a-SiO$_2$ (4.1 OH/nm²), bis(acetylacetonato)dicarbonylruthenium adsorbed on a full inhibitor layer of (dimethylamino)trimethylsilane (bound by SiMe3(NMe2) + H* → SiC3H9* + C2H7N; 2.8 per nm²), 1.45 nm² slab cell, gas phase at 10 Pa
functional: transition-state theory on ωB97M-V//r²SCAN+rVV10
remark: not checked against measurements; one patch of a glass that a learned potential made; the slab has a lower form; with estimated vibrations
log10 of the equilibrium fractional coverage by the intact molecule, ignoring reactions (250 °C): -6.6

Mg solute at the Σ5(001) twist GB in bcc Mo, substituted for Mo, areal solute concentration 2.01 atoms/nm²
functional: r²SCAN + Landauer transport
remark: this method missed its lab check on pure metals' clean boundaries; may not be converged
specific resistance added to the clean boundary's: 0.020 fΩ m²
specific resistance: 1.14 fΩ m²
mean electron reflection probability: 58.5 %
Landauer conductance per area: 0.5130 ×10¹⁵ S/m²

dissociation of adsorbed TiCl$_3$ into adsorbed TiCl$_2$ and adsorbed Cl on the Si-terminated (021) surface of C49-TiSi$_2$ (indexed with a < c < b)
functional: r²SCAN+rVV10//rev-vdW-DF2
remark: the same calculation in rev-vdW-DF2 missed its lab check; the surface itself rearranges
activation barrier from the adsorbed reactant: 0.53 eV

BuOH adsorbed on amorphous Al2O3 with 7.2 OH per nm², coverage 0.90 per nm², intact
functional: HSE06-D3//r²SCAN+rVV10
remark: not checked against measurements; one small patch, and a learned potential made the glass; the surface is metastable, as it has a lower form
adsorption energy (negative if bound): -1.30 eV

amorphous HfO2 with 6.7 OH per nm², reaction O-[C6H11]* + MoCl5 → O-MoCl4* + [C6H11]Cl at a full inhibitor layer of 3-hexyne (bound by hexyne + H* → C6H11*; 2.5 per nm²), 1.19 nm² cell, gas at 10 Pa
functional: transition-state theory on HSE06-D3(BJ)//r²SCAN+rVV10
remark: not checked against measurements; an unconfirmed saddle; one patch of a glass that a learned potential made; the adsorbed precursor is ionized, so this holds only at about one per cell; with estimated vibrations
log10 of the rate constant of the reaction from the adsorbed state in s⁻¹ (400 °C): -3.1

gas-phase ion-pair formation e⁻ + Zn(NMe2) → Zn⁺ + NMe2⁻ + e⁻
functional: PBE0-D3(BJ)//ωB97X-D3(BJ)
remark: not checked against measurements
thermochemical threshold energy at 0 K: 9.26 eV

tungsten disilicide [I4/mmm], γ-line for a rigid shift of 1/2[1$\bar{1}$1] on the (110) plane, slip between atomic layers 2.29 Å apart, 2% in-plane biaxial compression
functional: PBEsol on r²SCAN geometries
remark: not checked against measurements
unstable stacking fault energy (also relaxed sideways): 2128 mJ/m²

non-crystalline InGaZnO$_4$, Ga atom (neighbours O at 1.84, 1.85 and 1.87 Å; H at 1.57 Å; nearest metal Zn at 2.96 Å; 1.57 Å from the defect) at an O vacancy holding one H (charge +1; as H on metal; the missing O was bonded to 1 In, 1 Ga and 2 Zn; nearest metals Ga at 1.9 Å, In at 2.3 Å, Zn at 2.6 Å, Zn at 3.1 Å and In at 3.6 Å)
functional: HSE06 on r²SCAN geometries
remark: such values missed their lab check; a learned potential made the glass; includes a lasting rearrangement of the glass
quadrupole coupling C_Q of ⁷¹Ga: -20.0 MHz
field-gradient asymmetry η: 0.60